Computed values

[LDA] Y5Zn (space group P4/mmm, tetragonal): atomic volume = 26.7 A^3/atom
[rVV10] Hf2ZrSe4Te2 (space group P3m1), at 2 GPa: lowest optical phonon frequency at Γ (imaginary shown as negative) = 23.12 1/cm
[LDA] CaPS3 (space group R-3): formation energy from the elements = -1.14 eV per atom
[TPSS] TiTaMnPt (space group F-43m): calculated E_g = 0.00 eV
[HSE06] NaInS2 (space group R-3m, rhombohedral): calculated lowest direct band-gap energy E_dir = 3.041 eV
[r2SCAN] Cd3Hg2STe4 (space group R3m, rhombohedral): formation energy from the elements = -0.42 eV per atom
[PBEsol+SOC] Ge2Sn3Si2C (space group Amm2, orthorhombic) (remark: doubtful: it includes the strain energy of another functional's geometry): formation energy from the elements = 0.50 eV per atom
[MS0] TlInPd2F6 (space group Fm-3m): formation energy from the elements = -1.37 eV per atom
[BLYP] LiNbIrIn (space group F-43m): lowest optical phonon frequency at Γ (imaginary shown as negative) = 145.9 1/cm
[PBEsol] Mg2Ga3AlO8 (space group R3m, rhombohedral), -1.5% biaxial strain in the (0001) plane: lowest optical phonon frequency at Γ (imaginary shown as negative) = 119.2 1/cm, directionally averaged lattice thermal conductivity κ_L at 300 K = 19.09 W m⁻¹ K⁻¹, phonon thermal conductivity perpendicular to the c-axis at 300 K = 19.22 W m⁻¹ K⁻¹, lattice thermal conductivity κ_L along c at 300 K = 18.82 W m⁻¹ K⁻¹, lattice thermal conductivity (κ_xx + κ_yy + κ_zz)/3 at 300 K with one isotope per element = 19.26 W m⁻¹ K⁻¹
[HSE06] In4Sn (space group C2/m, monoclinic), -0.75% biaxial strain in the (001) plane: atomic volume = 26.5 A^3/atom
[PET-OMat-S+D3(BJ) (machine-learned potential)] AuAlS2 (space group Ibam, orthorhombic): atomic volume = 20.8 A^3/atom